First-principles data

SrLa6In5 in Immm by r2SCAN => ρ × λ (worst axis) 35.8 ×10⁻¹⁶ Ω m², spin polarization P of the electric current -2 %
Ca3Rh2P2 in Pbcm by r2SCAN => ρ × λ (worst axis) 286 ×10⁻¹⁶ Ω m²